HSE06 ΔSCF on r2SCAN+rVV10 geometries predicts that an F atom (bonded to Mo; F-Mo 1.85 Å; one of 3 alike) of intact adsorbed MoF6 on hydroxylated m-HfO2(001) at a bridging OH coverage of 7.6 nm⁻² (coverage = 0.95/nm2) (remark: not checked against measurements; at best metastable, as a reacted form is lower; less sure, as electrons probably drifted into a level that the hole pulls down) has a F 1s XPS chemical shift referenced to the F atom bonded to Mo in the free MoF6 molecule of -3.55 eV.